Computed values

In2O3 (Ia-3) with Zr on 6.25% of the In sites (1.9×10²¹ cm⁻³), periodic array of neutral dopants, site beside 6 O, at the undoped r2SCAN lattice, site symmetry 2, no spin-orbit coupling
functional: TASK on r²SCAN geometries
remark: the same calculation in HSE06 missed its lab check; another form is close in energy, and other methods may prefer it
BM shift (undoped host, RBA, same electron density n): 1.623 eV
optical effective mass of the undoped host in the rigid-band approximation at the same electron concentration: 0.461 m_e
unscreened plasma energy E_p for an equal density of conduction electrons in the frozen band structure of the undoped crystal: 2.39 eV

hexagonal ZnO (P63mc) with Al substituting for 2.78% of the Zn atoms (1.2×10²¹ cm⁻³), periodic array of neutral dopants, at the undoped r2SCAN lattice, no spin-orbit coupling
functional: r²SCAN
remark: the same calculation in HSE06 missed its lab check
BM shift (undoped host, RBA, same electron density n): 1.353 eV
optical effective mass of the undoped host in the rigid-band approximation at the same electron concentration: 0.470 m_e
unscreened plasma energy E_p for an equal density of conduction electrons in the frozen band structure of the undoped crystal: 1.86 eV